Compound, Symmetry, Method, Remark, Hole effective mass (harmonic mean over directions) [m_0]
La2GaScO6, "P4/mmm, no. 123", DFT-LDA, doubtful, 0.773